| Compound | System | Method | Remark | a_iso(⁶⁷Zn) [MHz] | Zn-67 anisotropic HFCC A_dip (A∥ = A_iso + 2A_dip) [MHz] |
|---|---|---|---|---|---|
| ZnO | Li-Cu pair (Li_Zn–Cu_Zn), charge 0, spin 1, about Cs symmetry, nucleus: Zn with 4 O at 1.96 to 2.01 Å, 3.3 Å from the atom with the most spin, mean of 2 alike | r2SCAN on HSE06 geometries | the isotropic part lacks core polarization | -3.48 | -0.37 |